With G0W0@ωB97X-D3(BJ)//ωB97X-D3(BJ), we obtain for gaseous InMe3(py) (name: trimethyl(pyridine)indium) (remark: not checked against measurements) a negative of the energy of occupied level 8 relative to vacuum, counted from the highest, degenerate levels grouped of 14.6 eV, a negative of the energy of occupied level 9 relative to vacuum, counted from the highest, degenerate levels grouped of 15.1 eV, a negative of the energy of occupied level 10 relative to vacuum, counted from the highest, degenerate levels grouped of 15.7 eV, a negative of the energy of occupied level 11 relative to vacuum, counted from the highest, degenerate levels grouped of 16.9 eV, a negative of the energy of occupied level 12 relative to vacuum, counted from the highest, degenerate levels grouped of 16.9 eV and a negative of the energy of occupied level 13 relative to vacuum, counted from the highest, degenerate levels grouped of 18.5 eV.
Calculations on gaseous GaH2(OtBu) (name: (tert-butoxo)dihydridogallium) with G0W0@ωB97X-D3(BJ)//ωB97X-D3(BJ) (remark: not checked against measurements) yield a negative of the energy of occupied level 8 relative to vacuum, counted from the highest, degenerate levels grouped of 15.5 eV, a negative of the energy of occupied level 9 relative to vacuum, counted from the highest, degenerate levels grouped of 16.1 eV, a negative of the energy of occupied level 10 relative to vacuum, counted from the highest, degenerate levels grouped of 18.4 eV, a negative of the energy of occupied level 11 relative to vacuum, counted from the highest, degenerate levels grouped of 22.4 eV, a negative of the energy of occupied level 12 relative to vacuum, counted from the highest, degenerate levels grouped of 24.7 eV and a negative of the energy of occupied level 13 relative to vacuum, counted from the highest, degenerate levels grouped of 26.4 eV.